crystal; space group; system; expt.; functional; remark; result
Cu2HgSnTe4; I-42m; Pb at the Sn position (PbSn), 1 in 4; -; r2SCAN+rVV10; -; calculated gap between filled and empty levels 0.000 eV
YIn3Te4; R-3m; neutral interstitial In (In(i)), 32-atom cell; -; DFT-HSE06; -; density of states within about 0.4 eV of the Fermi level 0.264 states/eV per atom
Zr4V3N7; R3m; S at the N position (S(N)) (site 7 of 7), 4.76% S; -; DFT-r2SCAN; doubtful: the cells may be in different spin or electronic states, so their differences needn't come from the stated change; "lattice constant a 3.206 Å; change in volume per atom 5.213 %"
Sr4CaO5; I4/m; -; -; WC; -; calculated smallest direct gap 3.330 eV
HgZnC4N4Se4; P1; neutral interstitial Se (Se(i)), 28-atom cell; -; DFT-PBEsol; -; "calculated widest gap near the Fermi level 1.787 eV; calculated gap between filled and empty levels 1.787 eV"
In3GaO6; R-3; Zn at the Ga position (ZnGa) (site 2 of 2), 1 in 4; -; vdW-DF2; -; substitution energy 2.50 eV
hcp Ni(10-11) slab; -; 9.4 Å film; Ni (phase not stated): work function = 5.15 eV (thermionic); vdW-DF2; -; work function 4.63 eV
H3Sn2PCO3Cl2; P-1; As at the C position (AsC), 1 in 4; -; SCAN+rVV10; -; "net spin moment of the cell 1.002 μB; largest spin moment on one atom 0.147 μB"
Y3Ag2Al(10-10) slab; P-3m1; 8.7 Å film; -; PET-OMat-S (machine-learned potential); -; surface energy 0.98 J/m2
ZrTiN2; P-3m1; neutral N vacancy (VN) (next to 3 Ti and 3 Zr), 32-atom cell, from the pure elements; -; DFT-r2SCAN; -; formation energy 3.27 eV
Cd4SeSTe2; Pm; -; -; Stillinger-Weber (force field); -; "transverse speed of sound in a polycrystal 2.107 km/s; elastic Debye temperature 225.0 K"
Nb2C(10-10) slab; P-3m1; 10.8 Å film; -; DFT-PBEsol; -; surface energy 3.35 J/m2
Ir3Ni5Si8; Cm; neutral Si vacancy (VSi) (site 5 of 6), 32-atom cell, from the pure elements; -; DFT (LDA); doubtful: it includes the strain energy of another functional's geometry; formation energy 3.37 eV
YAu4Sn; P4/mmm; neutral Sn vacancy, 24-atom cell; -; LDA (VWN); -; density of states within about 0.4 eV of the Fermi level 0.381 states/eV per atom
ZrGa2Al3; -; (001) film, about 12 Å thick (on the ordered crystal's own axes), with In for the outermost Al; -; DFT-r2SCAN; -; work function 4.01 eV
Ca4ZnO5(110) slab; I4; 10.4 Å film; -; HISS; -; electron affinity 0.87 eV